{"formula": "WMo3S4Se4", "sg": "Cm", "case": "neutral Se vacancy (site 4 of 4), 24-atom cell", "xc": "AM05", "calculated electronic gap between occupied and empty levels [eV]": 0.163}
{"formula": "chalcopyrite silver gallium telluride", "case": "gallium-site tin (Sn_Ga), sublattice concentration 1/8", "xc": "GGA-PBE", "remark": "doubtful", "net spin magnetisation per cell [μB]": 0.500, "largest atomic spin magnetic moment [μB]": 0.083}
{"formula": "tetragonal MgCuAs", "sg": "No. 129", "case": "copper-site platinum (Pt_Cu), sublattice concentration 1/8", "xc": "GGA-PBE", "remark": "doubtful", "mean density of states in a window of roughly ±0.4 eV centred on EF [states/eV per atom]": 0.167}
{"formula": "tetragonal Ti₂NbN₃", "sg": "No. 139", "case": "niobium-site tantalum (Ta_Nb), sublattice concentration 1/5", "xc": "GGA-PBE", "mean density of states in a window of roughly ±0.4 eV centred on EF [states/eV per atom]": 0.412}